Simulation summary

Q: What does HSE06 hybrid DFT give for Co substituting for Au in AuCr4GaS8 [F-43m] (1 in 4) (remark: not the ground state; doubtful)?
A: The spin polarisation near the Fermi level is -29.39 %.

Q: What does SevenNet-0+D3(BJ) (machine-learned potential) give for In2Sb4S8ClF [Cm, No. 8]?
A: The Hill shear modulus is 15.69 GPa, the Young's modulus (Voigt–Reuss–Hill average) is 40.42 GPa, the highest phonon frequency at q = 0 for the cell used in the calculation is 316.8 cm-1, the mixing energy relative to InSb2S4F and InSb2S4Cl in the C2/m structure is 2.474 meV atom⁻¹ and the Poisson's ratio (Voigt–Reuss–Hill average) is 0.288.

Task: estimate the DFT (PBEsol) result for the (0 1 0) CaZn2AlSi surface [Imm2, No. 44] (12.3 Å thin film).
Answer: E_surf 1.09 J/m2

Task: estimate the r2SCAN meta-GGA result for a Nb-for-Ti substitution (Nb_Ti) in TiCo2NiSi5 [P3m1, No. 156] (1/4 substitution) (remark: doubtful: it includes the strain energy of another functional's geometry).
Answer: substitution energy 0.47 eV